Computed values

At the r²SCAN level, NaLiBa2V2O8 [P-3m1] shows a theoretical band gap of 4.14 eV.
According to HSE, CuGa5Se8 [P-42m] has a theoretical band gap of 1.54 eV.
According to HSE, Li2ZnO2 [P42/nmc] has a theoretical band gap of 4.28 eV.
According to HSE, BaCdZnO3 [Imm2] has a theoretical band gap of 2.27 eV.
At the HSE level, CsKGeO3 [C2/m] shows a theoretical band gap of 5.14 eV.
According to HSE, CaBe2P2 [P-3m1] has a theoretical band gap of 1.37 eV.
At the HSE level, HgCdGeS4 [I-4] shows a theoretical band gap of 2.33 eV.
In experiments on MgO (Fm-3m), the band gap is 7.5 eV (cubic). According to HSE, rock salt magnesium oxide has a theoretical band gap of 6.54 eV.